Computed values

a-SiO₂ with 2.1 OSiMe3/nm² and 2.1 OH/nm², etch step (*O)3Si(OSi(CH3)3) + HF(g) + HF(g) → (*O)2SiF(OSi(CH3)3) + *OH + HF(g) (HF breaking the Si-O back bond, with a second HF as the proton's relay), Si center with Si-O distances of 1.60, 1.60, 1.66 and 1.66 Å before reaction, 1.66 Å bond cleaved, 1.45 nm² simulation cell by HSE06-D3(BJ)//r2SCAN+rVV10 (remark: one patch of a glass that a learned potential made; one site of one small amorphous model; the reference surface relaxed to a lower form) → theoretical E_g of the thin slab before reaction, surface states included 6.56 eV, E_HOMO (slab, before reaction, vs. vacuum) -7.63 eV, position of the slab's lowest empty level prior to reaction, with the vacuum level set to zero -1.07 eV, theoretical E_g of the thin slab at the TS, surface states included 6.48 eV, theoretical E_LUMO − E_HOMO of the reacted thin slab (surface states counted, any gas product removed) 6.65 eV, highest occupied eigenvalue of the reacted slab, referenced to the vacuum level, with no gas-phase products present -7.51 eV
uncovered AlN (101̄0) crystal face, etch step CF3I(g) → CF2 (on 1 Al) + F (on 1 Al) + I (on 1 Al), where the CF2 is held only through its F, with no bond from its C to the surface (CF3I breaking its C-I bond), A_cell = 0.93 nm² by r2SCAN+rVV10 (remark: a far lower form of the product probably exists) → theoretical bandgap of the thin slab with surface states in the adsorbed-product configuration 0.84 eV
otherwise H-terminated Si(110), reaction SnH3* + H* → SnH2* + H2(g) (elimination from an adsorbed fragment; the group's H leaves with the other site's H) at two bonded surface atoms (Ge-SnH3 and Ge-H), A_cell = 1.25 nm² by r2SCAN+rVV10 (remark: its k-points omit Γ, so the gap may be too wide; the path's product lies well above the lowest) → theoretical thin-slab band gap with surface states for the product surface after any gaseous product has desorbed 1.15 eV